Computed values

At the CCSD(T)//ωB97X-D3(BJ) level, the gas-phase dissociation HfOBr → HfBr + O (remark: not checked against measurements) shows a D_0 of 7.51 eV. At the a collision-limit estimate on PBE0-D3(BJ) level, the gas-phase reaction SnMe3(CH2Ph) → SnMe3 + CH2Ph (remark: not checked against measurements) shows a log10(k∞,max/s⁻¹) at 200 °C of -6.7, a log10(k∞,max/s⁻¹) at 300 °C of -2.1 and a log10(k∞,max/s⁻¹) at 400 °C of 1.1. According to ωB97X-D3(BJ), gaseous PH(iPr)⁺ (singlet, rearranged, cation of: hydrido(isopropyl)phosphorus) has an E_ZPE of 2.787 eV. According to ωB97X-D3(BJ), gaseous ZrCl3(OEt) (name: trichloro(ethoxo)zirconium) has a net atomic charge of zirconium in the Hirshfeld scheme of 0.70 e, a partial charge per Cl atom (Hirshfeld) of -0.20 e and a net charge on the OC2H5 ligand from Hirshfeld population analysis of -0.10 e. According to DFT (r2SCAN), an O atom (bonded to 2 In and 1 Ga; 3.38 Å from the defect) at interstitial H (charge -1; as a hydroxyl; nearest metals In at 2.6 Å, In at 2.6 Å, In at 2.7 Å, Ga at 2.8 Å and Ga at 2.9 Å) in amorphous InGaO_x (In/Ga = 3/1) (remark: not checked against measurements; a learned potential made the glass; it may ionize in a larger cell; metals trap two of the electrons, and in HSE06 such forms are almost never as stable as charge +1; without the cell's charged background, about 0.2 eV higher per unit of positive charge; with the core hole its sign may differ) has an initial-state ΔBE(O 1s) vs. the O mean in the defect-free film of 0.17 eV and an initial-state O 1s core-level binding energy shift relative to the same atom in the defect-free structure of -0.17 eV. According to r2SCAN-D4/SMD//B3LYP-D4 with no outer waters and a literature proton hydration energy, the aqueous half-reaction [Ru(NH3)(H2O)5]³⁺ + e⁻ ⇌ [Ru(NH3)(H2O)5]²⁺ (remark: the same calculation in ωB97M-V/SMD missed its lab check; the method's mean absolute error on like measurements is 0.26 V) has a standard electrode potential vs SHE of 0.36 V. At the DFT (LDA) level, wurtzite AlN with 41.7% In on the cation sublattice (stress-free, one Al28In20N48 SQS, most favourable unconstrained ferroelectric reversal path identified in a cell of 48 f.u.) (remark: not checked against measurements) shows a transition-state energy for polarization switching, relative to the initial polar state of 96.8 meV per formula unit. At the PBEsol + dilute-defect thermodynamics level, the Al_{i} defect in Os-Al compound OsAl in Pm-3m (Al-Al dumbbell on the Al site, approximately along ⟨110⟩) (remark: not checked against measurements; uses lower magnetic states in which it wasn't relaxed) shows an Arrhenius formation energy at 300 °C at exact stoichiometry of 5.88 eV, an effective defect formation energy E_f,eff from the local Arrhenius slope of concentration at 300 °C, off-stoichiometric with 0.2 at.% excess Al of 5.33 eV and an effective defect formation energy E_f,eff from the local Arrhenius slope of concentration at 300 °C, off-stoichiometric with 0.2 at.% excess Os of 6.44 eV. At the ωB97M-V/SMD//B3LYP-D4 level, the aqueous-phase attack of the HF2⁻ ion that cleaves the Si–N bond of Si(OH)3-NHSi(OH)3 (a cluster representing silicon nitride) (microsolvated by 3 extra waters, 1 mol/L etchant, associative route) (remark: this method missed its lab check; the change with temperature is unreliable; ωB97M-V's Si-N barriers are far below those from measured etch rates) shows a ΔG‡ at 80 °C (maximum rise in G from the reactants or any prior minimum) of 57.0 kJ/mol and a base-10 logarithm of the per-bond Eyring rate in s⁻¹ at 80 °C and an etchant concentration of 1 mol L⁻¹ of 4.4. According to HISS, the Re_{Hf} defect in monoclinic hafnium dioxide in P21/c (total magnetization (μB): 0 for q = +3, 1 for q = +2) (remark: such values missed their lab check) has an E(q = +3, Req of q = +2) − E(q = +3, Req of q = +3) of 0.95 eV, a Huang–Rhys S of the final charge state +3 after a vertical transition at the geometry of charge state +2 of 21, an effective phonon energy ħΩ in charge state +3, along the +3/+2 configuration coordinate of 38 meV, an E(q = +2, Req of q = +3) − E(q = +2, Req of q = +2) of 1.03 eV, a Huang–Rhys S of the final charge state +2 after a vertical transition at the geometry of charge state +3 of 23 and an effective phonon energy ħΩ in charge state +2, along the +3/+2 configuration coordinate of 38 meV. According to DD-PBE0, oxygen interstitial (O_i) in amorphous In-Ga oxide with In:Ga = 1:5 (at the position where it settles into a peroxide moiety at charge 0, one O bridging Ga atoms at 1.97 and 2.01 Å, the other bridging Ga atoms at 1.92 and 2.02 Å) (remark: a learned potential made the glass; not checked against measurements, and a related check on crystals missed; a single hole may be bound too weakly; one site in one model) has a (0/-) charge transition level below the CBM of 1.05 eV, a (-/2-) charge transition level below the CBM of 2.56 eV, a (0/-) charge transition level above the VBM of 3.17 eV and a (-/2-) charge transition level above the VBM of 1.67 eV. According to r2SCAN+rVV10, HfF4 adsorbate on TiN(111) with a mixed O/O-H termination (2:1) that completely fills the next-layer N sites (molecularly adsorbed at 1.08 per nm²) (remark: an idealized termination) has a surface deformation energy of 0.40 eV, an adsorbate distortion energy of 0.78 eV, an interaction energy (E_int) of the distorted fragments, adsorbate and surface of -3.06 eV, an E_ads,nl (nonlocal dispersion part of the adsorption energy) of -0.34 eV, a ΔZPVE upon adsorption of 0.03 eV and a highest harmonic ν̃ of the adsorbate of 664 1/cm. At the transition-state theory on r2SCAN+rVV10 level, Mo(CO)6 adsorbed on a full inhibitor layer of 1,3-dimethylimidazol-2-ylidene (bound by IMe → IMe*; 0.9 per nm²) on amorphous Al2O3 with 7.2 OH per 100 Å² of surface (surface cell area 1.11 nm², p = 10 Pa) (remark: not checked against measurements; one patch of a glass that a learned potential made; the slab has a lower form; with estimated vibrations) shows a lg θeq for molecular adsorption at 250 °C, with no reactions considered of -5.0. According to r2SCAN with semicore states, an In atom (bonded to 6 O at 2.15 to 2.31 Å) in a-InGaZnO (In:Ga:Zn = 4:1:1) (quenched sample no. 1, free of defects) (remark: such values missed their lab check, which had only other elements; a learned potential made the glass) has a ¹¹⁵In nuclear quadrupole coupling constant (C_Q) of -182 MHz. According to LAK on r2SCAN geometries, an O atom (bonded to 2 In and 2 Zn; 3.31 Å from the defect) at an O vacancy (charge +2; the missing O was bonded to 1 In and 3 Zn; nearest metals Zn at 1.9 Å, In at 2.1 Å, Zn at 2.2 Å, Zn at 3.1 Å and Zn at 3.2 Å) in amorphous InZnO_x (In/Zn = 1/1) (remark: such values missed their lab check; a learned potential made the glass) has a ¹⁷O NMR quadrupolar coupling parameter C_Q of 3.33 MHz. According to r2SCAN+rVV10, RuO4 adsorbed on a full inhibitor layer of ethanol (bound by EtOH → C2H5O* + ½ H2; 4.7 per nm²), less one molecule per cell, on bare Cu(111) (1.48 nm² cell) (remark: the inhibitors move aside, over an unknown barrier) has a shortest O–Cu distance between the molecule and the surface (O in the molecule, Cu in the surface) of 1.97 Å, a height of the precursor Ru atom above the topmost heavy atom of the undisturbed layer of -0.7 Å and a Bader charge of the adsorbate of -2.09 e. According to r2SCAN+rVV10, rutile TiO2 with 1 Zn for Ti and 2 Sb for Ti in 8 formula units (lowest arrangement found, stress-free, space group Imm2) (remark: not checked against measurements) has an effective coordination number (ECoN) of Sb of 6, a maximum displacement d_max of Sb from its ideal site of 0.01 Å, a mean zinc–ligand distance of 2.062 Å, a smallest nearest-neighbor distance around Zn of 2.042 Å, an effective coordination number (ECoN) of Zn of 6 and a maximum displacement d_max of Zn from its ideal site of 0.01 Å. At the r2SCAN+rVV10 level, the reaction H* + H* → H2(g) (recombinative desorption) at neighbouring atoms of two dimers in one row (Ge-H and Ge-H) on otherwise clean 2×1 surface of fully strained Ge0.875Sn0.125(001) on Ge, in-plane strain −1.9% (2.56 nm² surface cell) (remark: this method missed its lab check on barriers; a state with two lone dangling bonds may have a lower, spin-polarized form; one random arrangement of the alloy) shows a forward reaction barrier, Ea,fwd of 1.35 eV and a ΔE‡_rev (adsorbed products) of 0.35 eV. At the PBE0-D3(BJ)//ωB97X-D3(BJ) level, the reactant-side complex (gas-phase oxidative addition, Pt(CH3)2 + SiH2Cl2 → Pt(SiH2Cl)(CH3)2Cl) (multiplicity: singlet) (remark: not checked against measurements) shows an enthalpy change from the free reactants at 298 K of -103.5 kJ/mol. According to HSE06 on r2SCAN geometries, an In atom (neighbours O at 2.08, 2.13, 2.17, 2.18, 2.25 and 2.36 Å; nearest metal Ga at 2.98 Å; 6.02 Å from the defect) at an O vacancy holding one H (charge 0; as H on metal; the missing O was bonded to 2 In and 1 Ga; nearest metals Ga at 1.6 Å, In at 2.2 Å, In at 2.7 Å, Ga at 3.1 Å and Ga at 3.4 Å) in amorphous In-Ga oxide (In:Ga = 1:2) (remark: a learned potential made the glass; this form is never the stable one in HSE06) has a s-projected atomic spin population (PAW sphere) of 0.008 electrons, an atomic p spin population (PAW sphere) of 0.005 electrons and a d-orbital spin population in the atom's PAW sphere of 0.002 electrons. At the DFT (r2SCAN) level, interstitially incorporated Zr in amorphous Ta36Si14N50 (initially placed in the largest voids and relaxed, averaged over sites) (remark: this method missed its lab check; a learned potential made the glass; the glass settled further at some sites; single hops understate the barrier to diffusion) shows a lowest hopping barrier (single jump) of 1.95 eV and a transition-state solution energy for the easiest hop, relative to bulk zirconium of 0.11 eV. According to r2SCAN (VASP), Bi on P's site at the intrinsic stacking fault on (111) in AlP in F-43m (charge 0, relative to its site in the bulk) (remark: not checked against measurements) has a site energy at 0.4 Å from the fault center toward the anion face (hexagonal stacking) of -0.032 eV, a segregation energy in a hexagonally stacked layer 2.8 Å from the fault centre towards the cation face of -0.025 eV, a relative energy of the site in a cubic-stacked layer 3.6 Å from the fault centre towards the anion-terminated face of -0.010 eV, a relative energy of the site with local cubic stacking 5.9 Å from the fault midplane on the cation-face side of -0.003 eV and a relative energy of the site in a cubic-stacked layer 9.9 Å from the fault centre towards the anion-terminated face of 0.000 eV. At the r2SCAN ΔSCF on r2SCAN+rVV10 geometries level, an O atom (bonded to Mo, and to Al of the surface; one of 2 alike) of intact adsorbed MoO2Cl2 on clean Al(111) (adsorbed at an areal density of 0.91/nm²) (remark: its lab check passed, but had no case like this; partly dissociated, with a bond stretched by over 18%; at best metastable, as a reacted form is lower) shows an O 1s core-electron binding energy (CEBE) from EF on a scale anchored to one measured line of 529.44 eV. At the a collision-limit estimate on CCSD(T)//PBE0-D3(BJ) with Lindemann falloff level, the gas-phase reaction Rh(CH2CHCHCH2)Cp → Rh(CH2CHCHCH)Cp + H (remark: not checked against measurements) shows a log10 of an upper bound on the rate constant in s⁻¹ at 300 °C, in 100 Pa of N2 of -19.5. According to DD-PBE0 on HSE06 geometries, Fe on Si's site in beta-Si3N4 in P63/m (charge 0, spin 2, about Cs symmetry, nucleus: Si with 4 N at 1.71 to 1.74 Å, 3.08 Å from the atom with the most spin, mean of 6 alike) (remark: the ground state is unsure; the isotropic part lacks core polarization) has a ²⁹Si isotropic hf coupling (Axx + Ayy + Azz)/3 of -3.63 MHz and an axial spin-dipolar term b of the ²⁹Si A-tensor (A∥ = a_iso + 2b) of -0.67 MHz. At the r2SCAN+rVV10//PBE0-D3(BJ) level, the gas-phase reaction WOBr → WBr + O (remark: not checked against measurements) shows a heat of reaction, ΔH, at 298 K of 732.1 kJ/mol. At the r2SCAN-D4/SMD//B3LYP-D4 with no outer waters level, the aqueous conversion of [Cd(C2O4)(H2O)4] (octahedral, singlet, ligand bound by 2 carboxyl O) to [Cd(C2O4)(H2O)5] (pentagonal bipyramidal, singlet, ligand bound by 2 carboxyl O) (balanced by liquid water; ligand, in any protonation state: oxalate) (remark: not checked against measurements) shows a standard Gibbs free energy change at 25 °C of 1.3 kJ/mol. According to ωB97M-V/C-PCM//B3LYP-D4, the reaction in which H2O2 oxidizes the Ge–Si bond of Ge(OSiH3)2(SiH3)-SiH3, a molecular model of SiGe underneath its native oxide, in water (stepwise oxidation mechanism, 3 additional explicit waters, etchant concentration 1 mol/L) (remark: this method missed its lab check) has a relative Gibbs energy of the pre-reactive complex (25 °C, separated reactants as zero) of 20.8 kJ/mol, a Gibbs energy of the first transition state relative to the separated reactants (Si-O forms, Ge-Si breaks and H transfer, 25 °C) of 99.4 kJ/mol, a ΔG(separated reactants → intermediate) for bond cleavage without replacement at 25 °C of 57.2 kJ/mol, a Gibbs energy of the second transition state relative to the separated reactants (Ge-O forms, O-O breaks and 2 H transfers, 25 °C) of 89.4 kJ/mol and a Gibbs free energy of the product complex relative to the separated reactants at 25 °C of -427.8 kJ/mol. At the r2SCAN-D4//PBE0-D3(BJ) level, the gas-phase reaction SiCl3(hmds) → SiCl3 + hmds (hmds: bis(trimethylsilyl)amido) (remark: not checked against measurements) shows a bond dissociation enthalpy, ΔH_298 of 429.9 kJ/mol. At the CCSD(T)//ωB97X-D3(BJ) level, the gas-phase dissociative ionization e⁻ + NHMe → NMe⁺ (rearranged) + H + 2 e⁻ (parent molecule: methylaminyl radical) (remark: not checked against measurements) shows a thermochemical onset at 0 K of 11.18 eV. According to ωB97M-V/SMD//B3LYP-D4, the second TS on the Si-N cleavage pathway for the reaction between OH⁻ and the silicon nitride model cluster Si(NHSiH3)F2-NHSiH3 (solvent: water) (3 further explicit waters, etchant at 1 mol/L, associative path; at this point: H transfer) has a bond order (Wiberg) of the Si–N linkage to the departing fragment of 0.51, an IAO net charge q(Si) of the central atom of 1.87 e and an IAO charge on the leaving N of -1.04 e. At the scalar-relativistic MP2 level, the Co + Au system (two neutral atoms in free space) (collision treated classically, repulsive wall only, lowest state found, as a function of relative translational energy) (remark: not checked against measurements; less sure, as one determinant describes the pair poorly) shows a cross section for momentum transfer at an energy of 100 eV of 4.39 Å².